Computed values

Formula  Symmetry  Theory  States at the Fermi level [per eV per atom]
CaY$_2$  Cmcm, no. 63  DFT (r2SCAN)  0.68